Computed values

| compound | space group | system | method | remark | result |
|---|---|---|---|---|---|
| tetragonal K₄Ca₄BiAs₃ | I4mm, #107 | - | r2SCAN meta-GGA | doubtful | hole mass (harmonic mean over directions) 4.148 m_e |
| monoclinic HSbS₂ | C2/m, #12 | biaxial ε_∥ = +0.8%, (010) plane | DD-PBE0+SOC | - | calculated smallest direct gap 2.218 eV |
| Sr2LaNbO6 | I4/m | - | MS-B86bl | - | mean electron mass 0.89 electron masses |
| B2 PdCu | - | (111)-plane biaxial strain: -1.5%, cell clamped out of plane | DFT (PBEsol) | - | density of states within about 0.2 eV of the Fermi level 0.952 states/eV per atom; mean Fermi velocity 3.209 10⁵ m/s; energy relative to the unstrained cell 8.446 meV/atom; mean in-plane stress, positive in tension -7.241 GPa |
| trigonal In₂GaAl₃Sb₆ | P3m1, #156 | - | r2SCAN meta-GGA | - | energy of formation -0.23 eV per atom |
| NaCl-type indium monoselenide | - | - | HSE06 hybrid DFT | - | density of states within about 0.4 eV of the Fermi level 0.395 states/eV per atom |
| tetragonal K₂AlInTe₄ | I4̄2m, #121 | - | DFT-LDA | - | bulk modulus 24 GPa |
| monoclinic Ag₂Cd₂I₃Cl₃ | Cm, #8 | - | DFT (PBEsol) | doubtful | hole mass (harmonic mean over directions) 0.727 m_e |
| SrAuSi | P-6m2 | - | PET-OMat-S (machine-learned potential) | - | energy of formation -0.65 eV per atom |
| trigonal MgCd₃S₂Te₂ | P3m1, #156 | - | HSE12s | - | calculated band gap 1.03 eV |
| orthorhombic Cd₃SSe₂ | Cmc2₁, #36 | - | SOGGA11 | - | calculated band gap 1.78 eV |
| monoclinic RbTl₂CO₃F | P2₁/m, #11 | - | SevenNet-0 (machine-learned potential) | - | highest zone-centre vibration of the computed cell 1374 cm⁻¹ |
| tetragonal BaAl₂S₄ (barium thioaluminate) | I422, #97 | - | DFT (PBEsol) | doubtful: two programs disagree under PBEsol | hole mass (harmonic mean over directions) 1.136 m_e |
| rhombohedral TlKF₂ | R3̄m, #166 | - | PBEsol+D3(BJ) | - | volume 19.1 Å³ per atom |
| CdPt5As | P4/mmm | - | HSE12 | - | calculated band gap 0.00 eV |
| orthorhombic Ga₃AlP₂As₂ | Pmm2, #25 | pressurized to 1.5 GPa | DFT (PBEsol) | - | volume 21.0 Å³ per atom |
| In2B4P3Sb3 | P3m1 | - | HSE06 hybrid DFT | - | mean electron mass 0.21 electron masses |
| Au3Ag2In | P-6m2 | +1.5% shear strain between [11-20] and [0001] | DFT (PBEsol) | - | density of states within about 0.2 eV of the Fermi level 0.280 states/eV per atom; energy relative to the unstrained cell 0.529 meV/atom; shear stress 0.579 GPa |
| rhombohedral BaAuZnIn | R3m, #160 | - | r2SCAN meta-GGA | - | lattice constant a 4.598 Å; lattice constant c 18.23 Å; density 7.678 g/cm³; mean distance to the nearest neighbour 2.950 Å |
| rhombohedral CsRb₂Au₃Sb₂ | R3̄m, #166 | - | r2SCAN meta-GGA | - | density 6.836 g/cm³; mean distance to the nearest neighbour 3.069 Å; lattice constant a 6.602 Å; lattice constant c 21.97 Å; mean distance from the Sb site to its 3 nearest neighbours 2.665 Å |
| monoclinic SrCu₂SiSe₂Te₂ | C2, #5 | - | DFT (PBEsol) | - | mean electron mass 0.38 electron masses |
| orthorhombic ordered Cd₀.₇₅Zn₀.₂₅Te | Amm2, #38 | uniaxial [100] strain of +3%, laterally clamped | DFT (PBEsol) | - | energy relative to the unstrained cell 5.878 meV/atom; uniaxial stress, positive in tension 1.889 GPa |
| rhombohedral HfNbBN | R3m, #160 | keeping the HfNbCN lattice | DFT (PBEsol) | - | resistivity from phonons at 300 K (in the basal plane) 21.98 μΩ cm; resistivity from phonons at 300 K (along c) 20.48 μΩ cm; electron-phonon coupling constant λ 0.608; electrons' mean free path at 300 K 5.102 nm |
| trigonal AlBNP | P3m1, #156 | biaxial ε_∥ = -1.5%, (0001) plane | HSE12s | - | calculated band gap 1.81 eV |